SiO$_2$ [I$\bar{4}$2d, #122] by DFT (LDA) → energy difference ΔE with respect to the C2221 phase -1.45 meV atom⁻¹